Relaxed structures from a DFT study of these cases:
- N on Si's site with added H near the interface of SiO2 on Si(001) (model 3)
- N on Si's site near the interface of SiO2 on Si(001) (model 3)

They can include metastable forms and reference structures, such as a clean host or a free molecule. Learned potentials proposed many of the starting structures, and made any amorphous part.

A periodic cell (H6NO69Si132, charge -1), relaxed in HSE06:
208
Lattice="10.8886 0 0 0 10.8886 0 0.5359 0.1607 30.0152" pbc="T T T"
O 2.79 8.212 0.2
O 8.288 2.735 0.297
Si 4.388 4.146 0.679
Si 1.639 7.12 0.663
Si 3.906 9.335 0.685
Si 1.267 1.312 0.769
Si 7.221 1.592 0.829
Si 7.429 7.424 0.841
Si 9.126 9.149 0.81
Si 9.403 3.801 0.886
Si 2.807 5.445 1.911
Si 2.791 0.048 2.027
Si 8.303 5.557 2.021
Si 0.066 8.229 2.021
Si 5.543 8.242 2.016
Si 5.651 2.807 2.107
Si 10.897 2.635 2.228
Si 8.273 10.89 2.167
Si 4.174 6.807 3.348
Si 4.196 1.414 3.365
Si 1.459 4.113 3.368
Si 6.953 4.22 3.448
Si 9.689 6.82 3.438
Si 1.409 9.593 3.407
Si 6.817 9.596 3.468
Si 9.588 1.325 3.604
Si 2.828 2.766 4.729
Si 2.777 8.187 4.723
Si 5.498 0.078 4.801
Si 8.257 2.827 4.836
Si 0.138 5.461 4.798
Si 5.541 5.524 4.786
Si 8.255 8.194 4.752
Si 0.092 10.867 4.876
Si 1.463 1.406 6.117
Si 6.883 1.436 6.13
Si 4.177 4.138 6.101
Si 4.147 9.547 6.096
Si 9.649 4.168 6.209
Si 1.43 6.848 6.18
Si 6.898 6.883 6.167
Si 9.572 9.531 6.192
Si 10.995 2.734 7.503
Si 5.526 2.782 7.463
Si 2.849 5.495 7.488
Si 5.569 8.302 7.496
Si 2.805 10.914 7.452
Si 8.178 10.915 7.489
Si 8.281 5.566 7.579
Si 10.885 8.158 7.59
Si 9.618 1.33 8.822
Si 4.153 1.417 8.775
Si 1.493 4.098 8.816
Si 6.941 4.088 8.816
Si 4.255 6.857 8.819
Si 1.469 9.521 8.806
Si 6.944 9.551 8.929
Si 9.551 6.883 9.15
Si 5.513 0.077 10.073
Si 2.849 2.743 10.163
Si 8.289 2.712 10.194
Si 11.036 5.41 10.192
Si 5.709 5.547 10.156
Si 2.851 8.179 10.177
Si 10.906 10.751 10.158
N 8.719 7.692 10.525
Si 9.486 9.136 11.321
Si 7.305 6.918 11.363
Si 1.488 1.273 11.469
Si 6.862 1.351 11.504
Si 9.707 4.037 11.55
Si 4.314 4.11 11.49
Si 1.542 6.738 11.527
Si 4.233 9.595 11.475
Si 5.734 8.217 12.643
Si 8.204 10.675 12.637
Si 11.085 2.638 12.83
Si 10.971 8.048 12.797
Si 5.582 2.751 12.939
Si 2.969 5.418 12.862
Si 8.363 5.435 12.88
Si 2.867 10.892 12.901
Si 9.62 1.161 13.922
Si 4.412 6.869 14.074
Si 1.462 9.397 14.076
Si 1.596 4.015 14.175
Si 6.903 9.493 14.205
Si 4.208 1.393 14.329
Si 6.996 4.128 14.277
Si 9.696 6.751 14.303
Si 10.901 10.687 15.335
Si 8.408 2.576 15.369
Si 2.895 8.117 15.404
Si 11.134 5.348 15.533
Si 5.807 5.726 15.6
Si 8.267 8.149 15.594
Si 5.596 10.879 15.611
Si 3.058 2.943 15.72
O 1.036 0.834 16.085
Si 10.103 3.587 16.651
Si 7.293 1.131 16.837
Si 4.24 4.608 16.806
Si 1.83 6.531 16.807
Si 4.027 9.585 16.81
Si 9.4 9.719 16.84
Si 0.815 1.988 17.192
O 2.333 2.57 17.2
Si 6.93 7.103 17.231
O 3.041 5.586 17.38
O 8.36 10.885 17.369
H 3.092 10.497 17.525
H 9.592 3.965 17.981
O 6.803 2.015 18.125
O 5.055 4.012 18.088
O 1.092 7.215 18.097
O 9.988 8.967 18.179
Si 5.383 8.514 18.341
O 11.194 1.258 18.546
Si 6.343 3.395 18.823
O 7.58 4.448 18.91
O 9.598 6.414 18.927
Si 10.647 7.661 18.879
Si 8.018 6.012 19.111
O 5.978 9.8 19.203
O 4.763 7.513 19.502
Si 10.927 1.239 20.128
O 5.861 3.076 20.319
O 11.089 8.12 20.37
O 9.344 1.178 20.518
O 4.672 0.767 20.736
O 0.682 2.586 20.713
O 7.762 6.312 20.71
Si 5.659 10.38 20.683
O 0.707 10.763 20.71
O 3.276 2.951 20.986
Si 4.577 7.656 21.106
Si 4.737 2.321 21.184
Si 10.945 9.414 21.326
O 7.049 10.866 21.323
O 1.613 4.944 21.437
O 3.062 7.24 21.481
O 4.93 9.188 21.513
Si 8.604 0.213 21.6
Si 1.815 3.325 21.577
O 9.361 9.674 21.565
O 5.551 6.685 21.945
Si 7.041 6.112 22.151
Si 2.348 6.07 22.334
O 6.984 4.557 22.622
O 5.233 2.513 22.715
O 0.768 9.147 22.742
O 8.747 0.864 23.064
O 1.598 2.792 23.083
O 3.486 5.258 23.145
O 1.353 6.708 23.428
O 7.739 6.948 23.356
Si 6.209 3.485 23.566
H 2.019 3.23 23.826
Si 0.664 8.075 23.939
O 10.027 7.75 24.276
O 7.229 2.547 24.389
Si 8.1 1.191 24.497
O 5.333 4.306 24.654
Si 3.938 5.107 24.676
Si 8.584 7.227 24.71
O 7.178 10.82 24.974
O 1.365 8.665 25.25
O 4.102 6.558 25.347
O 2.748 4.231 25.353
O 9.332 1.462 25.505
O 8.724 5.838 25.545
O 7.94 8.381 25.659
O 5.43 8.838 25.775
H 2.826 10.611 25.921
Si 6.874 9.568 25.964
O 0.758 2.711 26.186
Si 4.538 7.655 26.454
Si 2.123 9.438 26.45
Si 10.151 2.247 26.648
Si 2.033 3.585 26.652
O 9.345 3.62 26.988
Si 8.967 5.201 27.016
O 3.214 8.373 27.049
O 3.121 2.637 27.369
O 5.303 4.155 27.454
O 6.91 10.191 27.467
O 1.616 4.785 27.637
O 5.384 6.836 27.574
O 1.053 9.937 27.56
O 10.183 6.028 27.721
O 5.359 1.453 27.8
O 7.599 5.382 27.849
O 10.335 1.183 27.859
Si 4.566 2.835 28.061
Si 6.019 5.452 28.141
Si 6.138 0.236 28.55
Si 0.564 5.531 28.609
Si 11.015 10.781 28.591
O 9.914 9.785 29.245
O 1.364 6.722 29.347
H 7.679 7.344 29.422
O 5.086 10.197 29.357
O 7.194 0.938 29.54
O 4.399 3.153 29.636
O 10.874 4.461 29.657
O 5.762 5.369 29.74
O 0.988 0.396 29.85
H 2.369 2.448 29.852

A periodic cell (H6NO69Si132, net moment 1 μB), relaxed in HSE06:
208
Lattice="10.8886 0 0 0 10.8886 0 0.5359 0.1607 30.0152" pbc="T T T"
O 2.822 8.183 0.21
O 8.317 2.705 0.309
Si 4.423 4.121 0.679
Si 1.67 7.091 0.664
Si 3.939 9.304 0.686
Si 1.298 1.281 0.775
Si 7.253 1.559 0.832
Si 9.168 9.117 0.824
Si 9.433 3.771 0.891
Si 7.472 7.383 0.86
Si 2.839 5.416 1.91
Si 2.828 0.014 2.034
Si 8.332 5.509 2.048
Si 0.113 8.201 2.039
Si 5.579 8.208 2.016
Si 5.682 2.77 2.111
Si 0.041 2.607 2.232
Si 8.307 10.858 2.172
Si 4.216 6.766 3.346
Si 4.231 1.379 3.377
Si 1.492 4.084 3.367
Si 9.724 6.79 3.439
Si 1.475 9.556 3.432
Si 6.987 4.147 3.478
Si 6.848 9.565 3.467
Si 9.63 1.286 3.605
Si 2.858 2.735 4.729
Si 8.284 8.166 4.745
Si 5.54 0.039 4.818
Si 0.169 5.432 4.791
Si 5.563 5.467 4.783
Si 2.857 8.149 4.754
Si 8.293 2.743 4.877
Si 0.147 10.844 4.874
Si 1.51 1.379 6.129
Si 4.205 4.089 6.112
Si 6.934 6.823 6.139
Si 6.917 1.344 6.201
Si 9.685 4.13 6.196
Si 1.473 6.811 6.164
Si 4.229 9.518 6.156
Si 9.631 9.493 6.166
Si 0.144 2.721 7.498
Si 5.558 2.739 7.483
Si 2.857 5.45 7.482
Si 8.303 5.521 7.546
Si 5.636 8.187 7.549
Si 2.847 10.885 7.471
Si 10.94 8.138 7.552
Si 8.283 10.825 7.56
Si 4.222 1.348 8.802
Si 9.651 1.356 8.841
Si 1.484 4.103 8.829
Si 6.944 4.09 8.818
Si 4.222 6.818 8.834
Si 1.47 9.521 8.808
Si 9.496 6.956 9.045
Si 7.076 9.388 9.039
Si 2.872 2.723 10.154
Si 8.285 2.727 10.195
Si 5.665 5.519 10.155
Si 10.977 5.471 10.159
N 8.309 8.133 10.157
Si 2.836 8.182 10.178
Si 10.942 10.798 10.162
Si 5.59 10.884 10.152
Si 7.162 7.007 11.307
Si 9.424 9.279 11.277
Si 1.486 1.317 11.479
Si 6.862 1.392 11.535
Si 4.276 4.112 11.5
Si 9.684 4.086 11.528
Si 1.499 6.757 11.508
Si 4.186 9.597 11.505
Si 10.878 8.065 12.726
Si 5.66 8.236 12.69
Si 8.19 10.746 12.689
Si 11.062 2.69 12.816
Si 8.337 5.535 12.8
Si 5.549 2.78 12.95
Si 2.923 5.439 12.851
Si 2.834 10.927 12.911
Si 9.604 1.236 13.942
Si 1.381 9.43 14.023
Si 4.345 6.882 14.093
Si 1.568 4.042 14.175
Si 6.967 4.209 14.227
Si 6.872 9.52 14.21
Si 4.182 1.415 14.343
Si 9.651 6.792 14.289
Si 10.869 10.73 15.33
Si 8.365 2.651 15.356
Si 2.82 8.156 15.375
Si 11.093 5.376 15.513
Si 5.773 5.76 15.597
Si 8.231 8.183 15.599
Si 5.56 10.896 15.618
Si 3.028 2.972 15.724
O 1.029 0.848 16.083
Si 10.075 3.616 16.649
Si 7.252 1.177 16.82
Si 4.209 4.638 16.808
Si 1.784 6.566 16.787
Si 3.974 9.602 16.802
Si 9.37 9.761 16.836
Si 0.787 2.004 17.19
O 2.3 2.603 17.197
Si 6.896 7.13 17.23
O 3.006 5.629 17.346
O 8.337 10.943 17.338
H 3.05 10.528 17.511
H 9.581 4.003 17.982
O 6.756 2.053 18.102
O 5.013 4.052 18.096
O 1.05 7.252 18.07
O 9.954 9.008 18.17
Si 5.339 8.53 18.338
O 11.16 1.276 18.537
Si 6.306 3.427 18.823
O 7.549 4.474 18.886
O 9.563 6.45 18.899
Si 10.613 7.697 18.869
Si 7.991 6.033 19.11
O 5.933 9.825 19.18
O 4.748 7.52 19.499
Si 10.912 1.254 20.128
O 5.839 3.098 20.317
O 11.071 8.141 20.354
O 9.331 1.193 20.52
O 4.66 0.782 20.731
O 0.676 2.601 20.697
O 7.753 6.317 20.708
Si 5.641 10.394 20.674
O 0.697 10.777 20.698
O 3.265 2.962 21.002
Si 4.571 7.662 21.109
Si 4.726 2.333 21.192
Si 10.937 9.428 21.323
O 7.042 10.869 21.298
O 1.603 4.953 21.443
O 3.059 7.24 21.483
O 4.923 9.197 21.503
Si 8.592 0.221 21.598
Si 1.8 3.335 21.582
O 9.353 9.685 21.561
O 5.552 6.696 21.944
Si 7.039 6.113 22.156
Si 2.346 6.072 22.342
O 6.979 4.558 22.621
O 5.241 2.51 22.717
O 0.768 9.151 22.731
O 8.729 0.864 23.064
O 1.565 2.794 23.082
O 3.483 5.255 23.149
O 1.359 6.717 23.437
O 7.749 6.941 23.357
Si 6.214 3.483 23.571
H 1.994 3.216 23.83
Si 0.67 8.088 23.937
O 10.034 7.761 24.278
O 7.231 2.547 24.399
Si 8.098 1.187 24.505
O 5.336 4.302 24.658
Si 3.938 5.097 24.679
Si 8.598 7.221 24.71
O 7.178 10.815 24.984
O 1.377 8.686 25.241
O 2.756 4.212 25.357
O 4.104 6.544 25.357
O 9.335 1.451 25.511
O 8.751 5.832 25.545
O 7.946 8.368 25.661
O 5.436 8.826 25.789
H 2.854 10.61 25.944
Si 6.883 9.554 25.966
O 0.773 2.684 26.202
Si 4.543 7.642 26.462
Si 2.14 9.435 26.452
Si 10.161 2.23 26.654
Si 2.048 3.563 26.658
O 9.362 3.608 26.995
Si 8.985 5.191 27.014
O 3.217 8.358 27.055
O 3.14 2.621 27.381
O 5.324 4.137 27.463
O 6.932 10.169 27.474
O 1.634 4.762 27.647
O 5.387 6.82 27.587
O 1.067 9.925 27.567
O 10.2 6.012 27.733
O 5.382 1.433 27.811
O 7.616 5.378 27.846
O 10.337 1.164 27.871
Si 4.589 2.816 28.064
Si 6.036 5.439 28.14
Si 6.163 0.214 28.552
Si 0.583 5.512 28.612
Si 11.031 10.766 28.594
O 9.943 9.761 29.265
O 1.384 6.7 29.359
H 7.732 7.295 29.442
O 5.114 10.174 29.367
O 7.22 0.907 29.55
O 4.431 3.128 29.645
O 10.898 4.446 29.672
O 5.793 5.349 29.747
O 1.006 0.381 29.858
H 2.414 2.421 29.872

A periodic cell (H7NO69Si132, charge -2), relaxed in r2SCAN:
209
Lattice="10.8886 0 0 0 10.8886 0 0.5359 0.1607 30.0152" pbc="T T T"
O 8.321 2.734 0.247
O 2.818 8.22 0.15
Si 1.666 7.126 0.623
Si 3.938 9.342 0.641
Si 1.301 1.327 0.736
Si 4.413 4.131 0.657
Si 7.254 1.592 0.795
Si 7.477 7.416 0.785
Si 9.159 9.141 0.776
Si 9.433 3.803 0.853
Si 2.828 5.435 1.865
Si 5.596 8.245 1.949
Si 2.843 0.07 1.985
Si 8.337 5.552 1.994
Si 0.101 8.235 1.987
Si 5.692 2.807 2.085
Si 8.312 10.891 2.128
Si 0.041 2.641 2.195
Si 1.49 4.112 3.342
Si 4.25 6.795 3.264
Si 4.241 1.419 3.353
Si 6.995 4.203 3.438
Si 9.728 6.822 3.409
Si 1.453 9.608 3.355
Si 6.856 9.597 3.43
Si 9.625 1.329 3.571
Si 2.872 8.191 4.604
Si 2.864 2.769 4.716
Si 8.288 8.197 4.725
Si 5.56 0.084 4.787
Si 8.307 2.816 4.842
Si 0.177 5.464 4.77
Si 5.574 5.515 4.758
Si 0.135 10.877 4.839
Si 1.586 6.841 6.043
Si 4.161 9.562 6.035
Si 1.491 1.414 6.106
Si 4.229 4.121 6.1
Si 6.937 6.87 6.138
Si 6.947 1.416 6.165
Si 9.672 4.196 6.207
Si 9.651 9.505 6.151
Si 2.852 0.041 7.435
Si 0.219 8.159 7.407
Si 5.493 8.223 7.418
Si 11.012 2.749 7.49
Si 5.596 2.799 7.492
Si 2.881 5.478 7.473
Si 8.298 10.886 7.513
Si 8.337 5.623 7.6
Si 4.163 1.455 8.781
Si 1.494 4.109 8.823
Si 1.507 9.564 8.787
Si 6.747 9.641 8.786
Si 9.668 1.368 8.866
Si 6.955 4.165 8.857
Si 4.24 6.827 8.861
Si 9.809 7.022 8.969
H 7.321 8.675 9.761
N 9.434 8.361 9.867
Si 5.442 0.107 10.152
Si 8.282 2.74 10.201
Si 2.862 2.778 10.182
Si 11.021 5.419 10.188
Si 2.83 8.187 10.178
Si 11.065 10.898 10.195
Si 5.656 5.53 10.266
Si 9.707 9.272 11.234
Si 1.541 1.369 11.519
Si 6.875 1.358 11.526
Si 4.278 4.1 11.529
Si 1.522 6.738 11.539
Si 7.094 6.928 11.491
Si 4.19 9.56 11.54
Si 9.658 4.083 11.576
Si 8.209 10.633 12.606
Si 10.943 8.036 12.821
Si 5.578 8.129 12.79
Si 11.031 2.663 12.861
Si 2.919 5.414 12.906
Si 8.248 5.444 12.906
Si 5.565 2.739 12.971
Si 2.837 10.893 12.951
Si 9.559 1.152 13.939
Si 1.41 9.383 14.118
Si 1.542 4.019 14.222
Si 4.264 6.87 14.219
Si 6.865 9.477 14.199
Si 6.977 4.099 14.334
Si 9.644 6.734 14.31
Si 4.2 1.377 14.37
Si 8.367 2.536 15.438
Si 10.85 10.687 15.353
Si 2.775 8.129 15.535
Si 11.074 5.348 15.592
Si 5.758 5.706 15.641
Si 8.245 8.156 15.606
Si 3.033 2.937 15.742
Si 5.582 10.854 15.651
O 1.014 0.836 16.075
Si 10.064 3.564 16.709
Si 7.27 1.085 16.905
Si 4.204 4.59 16.857
Si 1.768 6.51 16.901
Si 3.984 9.598 16.871
Si 9.381 9.7 16.888
Si 0.793 1.97 17.202
O 2.314 2.551 17.233
Si 6.895 7.104 17.234
O 3.002 5.563 17.44
O 8.33 10.838 17.468
H 3.106 10.54 17.625
H 9.579 3.904 18.061
O 6.769 1.969 18.201
O 4.986 3.957 18.153
O 1.073 7.134 18.248
O 9.989 8.94 18.227
Si 5.363 8.506 18.361
O 11.191 1.192 18.546
Si 6.3 3.364 18.863
O 7.525 4.434 18.932
Si 10.602 7.621 18.947
O 9.545 6.381 18.961
Si 7.955 6.005 19.109
O 5.973 9.781 19.249
O 4.753 7.492 19.529
Si 10.904 1.195 20.12
O 5.847 3.062 20.379
O 9.314 1.137 20.496
O 11.004 8.072 20.459
O 0.653 2.546 20.715
O 7.697 6.32 20.714
Si 5.638 10.36 20.722
O 0.678 10.726 20.733
O 4.646 0.746 20.785
O 3.251 2.926 21.025
Si 4.547 7.636 21.126
Si 4.716 2.303 21.229
O 1.576 4.921 21.419
Si 10.913 9.392 21.38
O 7.021 10.857 21.383
O 3.02 7.232 21.486
Si 8.581 0.219 21.62
Si 1.777 3.301 21.58
O 4.908 9.164 21.553
O 9.338 9.678 21.663
O 5.493 6.647 21.985
Si 6.998 6.095 22.155
Si 2.316 6.042 22.319
O 6.984 4.535 22.624
O 5.21 2.498 22.768
O 0.782 9.136 22.781
O 8.743 0.947 23.052
O 1.537 2.795 23.097
O 3.463 5.226 23.122
O 1.329 6.662 23.436
O 7.694 6.944 23.358
Si 6.203 3.483 23.588
H 1.994 3.225 23.827
Si 0.654 8.036 23.951
O 10.005 7.729 24.249
O 7.214 2.557 24.444
Si 8.101 1.205 24.501
O 5.343 4.348 24.657
Si 3.929 5.116 24.654
Si 8.565 7.205 24.695
O 7.197 10.803 24.933
O 2.758 4.218 25.336
O 4.068 6.577 25.318
O 1.343 8.586 25.288
O 9.336 1.446 25.518
O 8.716 5.807 25.516
O 7.944 8.356 25.665
O 5.435 8.844 25.739
H 2.817 10.569 25.827
Si 6.888 9.559 25.937
O 0.768 2.705 26.174
Si 4.546 7.662 26.426
Si 2.131 9.421 26.429
Si 10.164 2.244 26.649
Si 2.047 3.578 26.64
O 9.355 3.615 26.984
Si 8.976 5.196 26.997
O 3.238 8.387 27.051
O 3.134 2.624 27.354
O 5.303 4.161 27.422
O 6.944 10.187 27.435
O 5.406 6.838 27.532
O 1.085 9.965 27.537
O 1.644 4.795 27.61
O 5.394 1.453 27.733
O 10.201 6.037 27.676
O 7.612 5.376 27.835
O 10.355 1.198 27.873
Si 4.59 2.825 28.029
Si 6.029 5.453 28.114
Si 6.164 0.24 28.508
Si 0.583 5.546 28.574
Si 11.043 10.786 28.582
O 9.938 9.777 29.204
O 1.378 6.75 29.297
O 5.096 10.203 29.296
H 7.739 7.336 29.362
O 7.218 0.946 29.497
O 4.453 3.117 29.612
O 10.895 4.467 29.613
O 5.768 5.372 29.711
O 1.02 0.379 29.847
H 2.352 2.462 29.783

A periodic cell (H7NO69Si132), relaxed in r2SCAN:
209
Lattice="10.8886 0 0 0 10.8886 0 0.5359 0.1607 30.0152" pbc="T T T"
O 2.853 8.156 0.165
O 8.355 2.668 0.262
Si 4.45 4.08 0.644
Si 1.7 7.063 0.623
Si 3.971 9.28 0.642
Si 1.329 1.25 0.735
Si 7.283 1.528 0.792
Si 9.473 3.735 0.848
Si 7.512 7.33 0.792
Si 9.194 9.061 0.767
Si 2.87 5.377 1.861
Si 5.632 8.176 1.948
Si 8.37 5.467 2.006
Si 0.148 8.17 2.001
Si 2.867 10.88 1.998
Si 5.717 2.74 2.081
Si 8.334 10.8 2.109
Si 0.081 2.574 2.191
Si 1.536 4.044 3.321
Si 4.293 6.724 3.267
Si 4.271 1.346 3.353
Si 7.036 4.1 3.45
Si 9.758 6.755 3.4
Si 1.523 9.517 3.397
Si 6.879 9.53 3.436
Si 9.675 1.205 3.527
Si 2.896 2.702 4.706
Si 0.216 5.387 4.734
Si 5.616 5.44 4.749
Si 2.97 8.117 4.67
Si 8.319 8.133 4.718
Si 8.333 2.63 4.803
Si 0.178 10.795 4.845
Si 5.575 10.893 4.807
Si 1.613 6.761 6.029
Si 1.546 1.328 6.098
Si 9.737 3.998 6.073
Si 4.264 4.054 6.081
Si 6.983 6.796 6.127
Si 6.96 1.29 6.21
Si 9.664 9.445 6.155
Si 4.279 9.48 6.16
Si 2.916 5.415 7.447
Si 8.359 5.359 7.383
Si 0.239 8.089 7.373
Si 0.182 2.666 7.469
Si 5.604 2.724 7.484
Si 2.867 10.851 7.471
Si 5.694 8.161 7.587
Si 8.311 10.761 7.606
Si 9.88 6.599 8.643
Si 4.223 1.355 8.794
Si 9.653 1.359 8.839
Si 1.581 4.01 8.788
Si 6.969 4.117 8.819
Si 4.219 6.817 8.83
Si 1.453 9.503 8.806
Si 7.009 9.444 9.181
H 9.068 7.468 9.513
Si 0.231 5.335 10.128
Si 5.528 0.062 10.212
Si 2.903 2.696 10.184
Si 8.281 2.742 10.201
Si 5.687 5.579 10.171
Si 2.829 8.194 10.182
Si 10.883 10.775 10.177
N 7.827 8.601 10.568
Si 7.02 7.191 11.422
Si 9.241 9.414 11.401
Si 1.426 1.337 11.497
Si 9.656 4.139 11.521
Si 4.264 4.172 11.522
Si 1.454 6.792 11.496
Si 6.832 1.461 11.575
Si 4.121 9.637 11.55
Si 10.788 8.094 12.712
Si 11.012 2.743 12.842
Si 8.303 5.629 12.794
Si 5.514 8.289 12.839
Si 8.144 10.9 12.843
Si 2.872 5.493 12.874
Si 2.766 0.08 12.952
Si 5.52 2.846 12.993
Si 1.292 9.463 14.033
Si 9.557 1.365 14.065
Si 1.531 4.083 14.201
Si 4.226 6.928 14.199
Si 6.942 4.288 14.255
Si 9.621 6.83 14.33
Si 6.814 9.586 14.285
Si 4.146 1.46 14.373
Si 2.712 8.222 15.448
Si 10.825 10.788 15.371
Si 8.315 2.762 15.478
Si 11.059 5.408 15.565
Si 5.727 5.812 15.636
Si 8.211 8.242 15.639
Si 5.498 10.951 15.694
Si 3.003 3.021 15.751
O 1.043 0.884 16.086
Si 10.065 3.663 16.757
Si 1.738 6.607 16.846
Si 7.199 1.222 16.892
Si 4.178 4.68 16.854
Si 3.901 9.653 16.868
Si 9.345 9.816 16.898
Si 0.78 2.019 17.216
O 2.285 2.643 17.235
Si 6.864 7.178 17.248
O 8.298 0.102 17.397
O 2.978 5.679 17.392
H 2.998 10.565 17.624
H 9.674 4.048 18.126
O 1.016 7.276 18.144
O 6.7 2.06 18.2
O 4.957 4.073 18.15
O 9.926 9.061 18.239
Si 5.304 8.558 18.359
O 11.16 1.235 18.537
Si 6.26 3.462 18.876
O 7.511 4.503 18.89
O 9.517 6.484 18.915
Si 10.57 7.728 18.922
Si 7.944 6.067 19.119
O 5.913 9.85 19.2
O 4.738 7.529 19.52
Si 10.896 1.244 20.128
O 5.809 3.162 20.383
O 11.024 8.14 20.42
O 9.309 1.178 20.499
O 0.648 2.608 20.677
O 7.708 6.343 20.719
Si 5.625 10.412 20.699
O 0.686 10.781 20.732
O 4.654 0.809 20.755
O 3.235 2.961 21.041
Si 4.549 7.674 21.131
Si 4.705 2.355 21.238
O 7.027 10.873 21.331
O 1.576 4.966 21.413
Si 10.927 9.44 21.378
O 3.029 7.26 21.49
O 4.902 9.211 21.525
Si 8.579 0.243 21.616
Si 1.757 3.346 21.58
O 9.347 9.707 21.642
O 5.513 6.695 21.977
Si 7.008 6.117 22.17
Si 2.327 6.069 22.328
O 6.982 4.556 22.629
O 5.223 2.515 22.767
O 0.795 9.16 22.769
O 8.72 0.949 23.054
O 1.482 2.83 23.084
O 3.471 5.24 23.121
O 1.344 6.691 23.442
O 7.723 6.953 23.363
Si 6.214 3.496 23.599
H 1.946 3.23 23.827
Si 0.674 8.068 23.951
O 10.026 7.761 24.258
Si 8.09 1.197 24.512
O 7.217 2.561 24.454
O 5.346 4.354 24.665
Si 3.923 5.104 24.657
Si 8.597 7.208 24.702
O 7.185 10.794 24.942
O 2.759 4.181 25.32
O 4.049 6.556 25.341
O 1.38 8.626 25.275
O 9.329 1.42 25.528
O 8.764 5.805 25.514
O 7.958 8.345 25.673
O 5.444 8.811 25.745
Si 6.892 9.537 25.935
H 2.864 10.585 25.877
O 0.779 2.655 26.179
Si 4.548 7.638 26.44
Si 2.163 9.427 26.44
Si 2.057 3.537 26.627
Si 10.17 2.211 26.654
O 9.378 3.593 26.989
Si 8.998 5.175 26.99
O 3.25 8.376 27.071
O 3.147 2.591 27.351
O 5.32 4.123 27.425
O 6.955 10.149 27.442
O 5.403 6.806 27.549
O 1.656 4.754 27.602
O 1.105 9.947 27.551
O 5.405 1.413 27.745
O 10.211 6.005 27.707
O 7.625 5.356 27.816
O 10.353 1.164 27.888
Si 4.603 2.788 28.022
Si 6.044 5.42 28.104
Si 6.177 0.2 28.507
Si 0.603 5.498 28.573
Si 11.044 10.749 28.584
O 9.955 9.713 29.206
O 1.404 6.691 29.314
O 5.118 10.163 29.316
H 7.769 7.246 29.374
O 7.235 0.896 29.504
O 4.468 3.075 29.613
O 10.934 4.413 29.624
O 5.807 5.323 29.713
H 2.412 2.362 29.78
O 0.997 0.324 29.879
